DFT results

PBEsol gives Ir replacing Si (Ir_Si) in orthorhombic silicon(IV) selenide [Ibam] (sublattice concentration 1/12) a total spin magnetic moment of the cell of 1 μB and a maximum local spin moment of 0.385 μB.